Computed values

Cs2Na3LiF6 (C2) by DFT-PBEsol => isotropic shear modulus μ (Hill approximation) 15.49 GPa, Hill Young's modulus EH 40.59 GPa, highest phonon frequency at q = 0 for the cell used in the calculation 385.8 cm⁻¹, E_mix (ref. CsNa₂F₃ and CsLi₂F₃, both Immm) 8.98 meV/atom, Hill-averaged Poisson ratio 0.310, polycrystalline longitudinal elastic wave velocity vl 3.818 km s⁻¹
tetragonal intermetallic Hf₃Ru₂Au (P4/mmm) by MACE-MPA-0 (machine-learned potential) => isotropic shear modulus μ (Hill approximation) 52.08 GPa, Hill Young's modulus EH 140.8 GPa, elastic constant C11 250.7 GPa, elastic constant C12 98.00 GPa, elastic constant C13 135.9 GPa, elastic constant C33 189.9 GPa